Simulation summary

Task: estimate the HSEsol result for the (11-20) surface of Cd2 Mg1 S1 Te2 (P3m1) (8.8 Å film) (remark: doubtful: it includes the strain energy of another functional's geometry).
Answer: surface energy σ 0.29 J/m^2

Task: estimate the DFT (PBEsol) result for the (11-20) surface of TiWN2 (P3m1) (7.6 Å film).
Answer: surface energy σ 1.45 J/m^2

Q: What does DFT (PBEsol) give for the (100) surface of Pb2 S1 Se2 Sn1 (Imm2) (4.2 Å film)?
A: The surface energy σ is 0.25 J/m^2.

Task: estimate the vdW-DF3-opt2 result for the (001) surface of Mo6 Nb1 Ta5 (Immm) (20.3 Å film) (remark: doubtful: it includes the strain energy of another functional's geometry).
Answer: surface energy σ 3.03 J/m^2